Calculated properties

Q: What does r2SCAN+D4+SOC give for the (10-10) surface of CsIBr2 (space group R-3m) (7.4 Å film)?
A: The E<sub>vac</sub> − E<sub>VBM</sub> is 5.9 eV.

Q: What does N12 give for the (1 0 0) surface of beryllium mercury sulfide (BeHg<sub>3</sub>S<sub>4</sub>) (space group I-42m, #121) (film 8.4 angstroms in thickness)?
A: The E<sub>vac</sub> − E<sub>VBM</sub> is 6.0 eV.

Q: What does vdW-DF2 give for a 2D sheet of In<sub>8</sub>Te<sub>2</sub>Se<sub>3</sub>S<sub>3</sub> (remark: doubtful)?
A: The E<sub>vac</sub> − E<sub>VBM</sub> is 5.7 eV.

Q: What does PBEsol give for the (0 1 0) surface of scandium gallium nitride (Sc<sub>3</sub>GaN<sub>4</sub>) (space group C2/m, #12) (film 6.2 angstroms in thickness)?
A: The E<sub>vac</sub> − E<sub>VBM</sub> is 3.9 eV.

Q: What does r2SCAN give for the (1 0 0) surface of rubidium tin chloride (RbSnCl<sub>3</sub>) (space group P2<sub>1</sub>/m, #11) (film 11.0 angstroms in thickness)?
A: The E<sub>vac</sub> − E<sub>VBM</sub> is 6.2 eV.

Q: What does r2SCAN+rVV10 give for the (110) surface of SrPdTe (space group I41md) (9.4 Å film)?
A: The E<sub>vac</sub> − E<sub>VBM</sub> is 3.8 eV.

Task: estimate the rev-vdW-DF2 result for the (11-20) surface of TlCdSbBr6 (space group P312) (10.7 Å film).
Answer: E<sub>vac</sub> − E<sub>VBM</sub> 6.8 eV

Task: estimate the optB86b-vdW result for the (1 1 0) surface of SnCu<sub>2</sub>S<sub>2</sub>Se (space group Cmc2<sub>1</sub>, #36) (film 11.6 angstroms in thickness).
Answer: E<sub>vac</sub> − E<sub>VBM</sub> 5.1 eV

Q: What does LAK give for the (11-20) surface of indium gallium arsenide (In<sub>4</sub>GaAs<sub>5</sub>) (space group R3m, #160) (film 6.4 angstroms in thickness)?
A: The E<sub>vac</sub> − E<sub>VBM</sub> is 5.2 eV.

Task: estimate the r2SCAN result for the (010) surface of Sr2CdSb2 (space group Cmc21) (8.8 Å film).
Answer: E<sub>vac</sub> − E<sub>VBM</sub> 3.1 eV

Q: What does r2SCAN give for the (1 0 0) surface of CuSr<sub>2</sub>Ge<sub>2</sub>O<sub>7</sub> (space group P-42<sub>1</sub>m, #113) (film 12.4 angstroms in thickness)?
A: The E<sub>vac</sub> − E<sub>VBM</sub> is 4.7 eV.

Q: What does HSE06 give for a 2D sheet of PdSeICl (space group P-1, #2) (2-layer slab) (remark: doubtful: the cells may differ in a second way, such as a distortion that only some of them made, so their differences needn't come from the stated change)?
A: The E<sub>vac</sub> − E<sub>VBM</sub> is 6.4 eV.